Calculations on L10 CoNi in P4/mmm with DFT (PBEsol) yield a lattice constant a of 2.422 Å, a lattice constant c of 3.536 Å, a density of 9.421 g/cm³, a mean distance to the nearest neighbour of 2.422 Å and a shortest distance between two atoms of 2.422 Å.
Calculations on the (110) surface of Ta2Nb2CrN5 in I4mm (6.5 Å film) with hybrid DFT (HSE06) (remark: not the ground state) yield a largest spin moment on one atom of 3.134 μB.